DFT results

With PBEsol, we obtain for Pb$_4$FeRuTa$_2$O$_{12}$ (I4/mmm, No. 139) (remark: doubtful: the cell and its end members may not have kept one structure) an alloy formation enthalpy from the P4/mmm parent compounds Pb$_2$FeTaO$_6$ and Pb$_2$RuTaO$_6$ of -18.43 meV per atom.